First-principles data

## β-Si3N4(0001) covered with NH2 (6.0 nm⁻²) and NH (6.0 nm⁻²), band of the antisymmetric N-H stretch of weakly hydrogen-bonded NH2 bonded to Si (2 modes per cell) at the reacting site before the step N-H* + SiMe3Cl → N-SiMe3* + HCl, 1.5 nm² per periodic cell
r2SCAN+rVV10 results
remark: such values missed their lab check in r2SCAN+rVV10; rough for a hydrogen-bonded group
anharmonic wavenumber (Morse estimate): 3441 cm-1

## α-cristobalite SiO2(101) with 4.9 NH2 per nm², band of the antisymmetric N-H stretch of weakly hydrogen-bonded NH2 bonded to Si (7 modes per cell) at the reacting site before the step N-H* + HfCl4 → N-HfCl3* + HCl, 1.6 nm² cell
r2SCAN+rVV10 results
remark: such values missed their lab check in r2SCAN+rVV10; one of several forms of this termination; rough for a hydrogen-bonded group
anharmonic wavenumber (Morse estimate): 3434 cm-1